{"formula": "SrMg5In7", "sg": "Imm2", "xc": "r2SCAN", "interband ε2 (0.5 eV)": 154, "interband ε2 (0.75 eV)": 95, "interband ε2 (1 eV)": 61, "interband ε2 (1.25 eV)": 41, "interband ε2 (1.5 eV)": 34, "interband ε2 (2 eV)": 27}
{"formula": "Bi₂Au₂Mg₅", "sg": "Cmce, no. 64", "xc": "r2SCAN", "interband ε2 (0.5 eV)": 109, "interband ε2 (0.75 eV)": 64, "interband ε2 (1 eV)": 40, "interband ε2 (1.25 eV)": 39, "interband ε2 (1.5 eV)": 35, "interband ε2 (2 eV)": 29}
{"formula": "Zn₂Ta₃N", "sg": "P4₁32, no. 213", "xc": "r2SCAN", "interband ε2 (0.5 eV)": 59, "interband ε2 (0.75 eV)": 38, "interband ε2 (1 eV)": 31, "interband ε2 (1.25 eV)": 31, "interband ε2 (1.5 eV)": 30, "interband ε2 (2 eV)": 26}
{"formula": "Ga₅AgY₆", "sg": "Cmmm, no. 65", "xc": "r2SCAN", "interband ε2 (0.5 eV)": 25, "interband ε2 (0.75 eV)": 15, "interband ε2 (1 eV)": 19, "interband ε2 (1.25 eV)": 33, "interband ε2 (1.5 eV)": 37, "interband ε2 (2 eV)": 25}
{"formula": "ZrTaIr2", "sg": "Amm2", "xc": "r2SCAN", "interband ε2 (3 eV)": 19, "interband ε2 (5 eV)": 17}
{"formula": "Nb3Fe2", "sg": "P4/mmm", "xc": "r2SCAN", "interband ε2 (3 eV)": 20, "interband ε2 (5 eV)": 14}
{"formula": "LaSc4Ag5", "sg": "P4/mmm", "xc": "r2SCAN", "interband ε2 (0.5 eV)": 92, "interband ε2 (0.75 eV)": 37, "interband ε2 (1 eV)": 17, "interband ε2 (1.25 eV)": 10, "interband ε2 (1.5 eV)": 10, "interband ε2 (2 eV)": 7.4}
{"formula": "Pt₂NiY₃", "sg": "P2₁/m, no. 11", "xc": "r2SCAN", "interband ε2 (3 eV)": 11, "interband ε2 (5 eV)": 7.1}